Calculated properties

hybrid DFT (HSE06) predicts that Rb2SnBr4 (Cmce) has a calculated band gap of 1.73 eV.